Computed values

With PBEsol, we obtain for aluminum arsenate (space group I4$_{1}$/amd) a max. Γ phonon freq. (computed cell) of 914.8 cm-1.
With PET-OMat-S (machine-learned potential), we obtain for Pd1 Sb2 Sn1 (space group Cmmm) a wavenumber of the lowest-lying optical phonon at the Brillouin zone centre (negative if imaginary) of 42.40 cm-1.